Simulation summary

| crystal | space group | case | theory | remark | shortest Ir–As separation, defect charge 0 [Å] | Ir off-site displacement, q = 0 [Å] | shortest Ir–As separation, defect charge -1 [Å] | Ir off-site displacement, q = -1 [Å] | shortest Ir–As separation, defect charge -2 [Å] | Ir off-site displacement, q = -2 [Å] |
|---|---|---|---|---|---|---|---|---|---|---|
| ordered In₀.₂₅Al₀.₇₅As | P4̄3m | substitutional iridium impurity at the aluminum site, alloy with ordered site occupancies | DFT (r2SCAN) | this charge state isn't settled | 2.41 | 0.10 | 2.42 | 0.15 | 2.42 | 0.13 |